MgLaAgIn [F-43m]; PET-MAD-S 1.6 (machine-learned potential); bulk modulus B: 54 GPa
In3NAsSb [Imm2]; r2SCAN+SOC; density of states within about 0.4 eV of the Fermi energy: 0.165 states/eV per atom
cubic Au$_{3}$NbTe$_{4}$ [P$\bar{4}$3m], cadmium incorporated on the gold sublattice, 1 out of 12; mBEEF; substitution energy: 0.94 eV
trigonal Na$_{2}$ThP$_{2}$ [P$\bar{3}$m1]; r2SCAN-L; CBM effective mass: 0.71 m₀
tetragonal La$_{4}$Ag$_{2}$O [I4/mmm], neutral lanthanum-on-silver antisite, relative to the pure elements, supercell of 35 atoms; DFT-PBEsol; formation enthalpy: 1.27 eV
monoclinic Ta$_{2}$Cr$_{2}$MoFe [C2/m]; DFT (LDA); magnetic moment: 0.24 Bohr magnetons per atom
tetragonal Be$_{4}$B(100) slab [P4/nmm], 8.3 Å thick layer; HISS (remark: doubtful: it includes the strain energy of another functional's geometry); surface energy per unit area: 2.25 J/m2
orthorhombic Nb$_{2}$Ru [Fmmm]; DFT (LDA) (remark: doubtful: the average over energy may be far from the value at the Fermi level itself, and can even change the other way); density of states within about 0.4 eV of the Fermi energy: 0.874 states/eV per atom
ZrTaS2Te2 [P3m1]; DFT (LDA); density of states within about 0.4 eV of the Fermi energy: 0.491 states/eV per atom
monoclinic Sc$_{5}$SeS$_{5}$(100) slab [C2/m], 16.4 Å thick layer; DFT (r2SCAN); workfunction: 3.40 eV
PtSbAs [P213], neutral Pt-on-As antisite, 48-atom cell, from the pure elements; OFR2 (remark: doubtful: it includes the strain energy of another functional's geometry); formation enthalpy: 1.74 eV
In2Ga2S3Se3 [R3], neutral S vacancy, 40-atom cell, from the pure elements; DFT-PBEsol; formation enthalpy: 2.29 eV
CoIn2 [I4/mcm], (101) surface, 6.3 Å film; TASK (remark: doubtful: the cells may differ in a second way, such as a distortion that only some of them made, so their differences needn't come from the stated change); largest on-site spin moment: 1.665 Bohr magnetons
monoclinic ordered Sr$_{0.75}$Ca$_{0.25}$Al$_{2}$ [Cm], europium incorporated on the strontium sublattice (next to 12 Al, 1 Ca and 3 Sr), 1 out of 9; PET-OMat-S (machine-learned potential); substitution energy: -0.46 eV
triclinic ordered AgZnAl$_{0.5}$Ga$_{0.5}$Se$_{3}$ [P1]; BEEF-vdW; formation energy per atom: -0.58 eV atom⁻¹
trigonal Ru$_{5}$Ni$_{3}$(11$\bar{2}$0) slab [P3m1], 4.0 Å thick layer; hybrid DFT (HSE06) (remark: doubtful: it includes the strain energy of another functional's geometry); surface energy per unit area: 2.46 J/m2